DFT (PBEsol) predicts that a substitutional germanium impurity at the zinc site in zinc-blende SeZn (F-43m) (electrically neutral) (remark: from a small supercell, whose images affect the defect strongly) has an on-site force constant of Ge (in any direction) of 6.6 eV/Å². PBEsol on r2SCAN geometries predicts that vacancy-mediated migration of bismuth in Rh (Fm-3m) (occupying the Rh lattice site, associated with a missing Rh atom) (remark: not checked against measurements) has a migration barrier (in all three dimensions) of 2.14 eV, a top of the highest hop in which the guest moves (above the lowest guest-vacancy pair) of 0.76 eV and a solute-vacancy binding energy (positive if they attract) of 0.73 eV.